Computed values

## tetragonal MgNbFeCo (space group No. 123), (2+2) SL
HSE06 results
volume: 13.2 Å³/atom

## tetragonal Sr2Pt6BC (space group No. 99), (1+1) SL
LDA results
density of states within about 0.4 eV of the Fermi level: 0.297 states/eV per atom